Simulation summary

[PBEsol on HSE06 bands + spin-orbit coupling] ZnInNO (#26): electron mobility averaged over all directions at 300 K = 1064 cm²/Vs
[PBEsol] ordered Mg0.5Zn0.5Se (#8): average electron effective mass = 0.14 m_e
[OFR2] ordered ScTe0.5S0.5 (#194): volume per atom = 21 Å^3/atom
[r2SCAN] In3SbS3 (Cm): formation energy per atom = -0.5 eV per atom